DFT results

PET-OMAD-S (machine-learned potential) predicts that Ru5Pt in P-6m2 (remark: without LO-TO splitting) has a highest optical phonon frequency at Γ of 264 cm^-1.

r2SCAN+SOC predicts that the (001) surface plane of La2Sb in P4/nmm (9.0 Å thin film) (remark: doubtful: it includes the strain energy of another functional's geometry) has a surface energy of 0.7 J/m².